First-principles data

Interstitial Hf in monoclinic hafnium(IV) oxide (total spin moment of 0 μB in the +4 charge state and 1 μB in the +3 charge state) was studied in HSE06 (remark: an unsure charge correction; such values missed their lab check), where its emission width at 0 K (electron capture at charge +4) equals 0.49 eV.